First-principles data

- InP, Sb_{In} center, electrically neutral: DFT (PBEsol) (remark: from a small supercell, whose images affect the defect strongly; the force constants are rough) stretching force constant between Sb and P (the 4 nearest P) 4.0 eV/Å²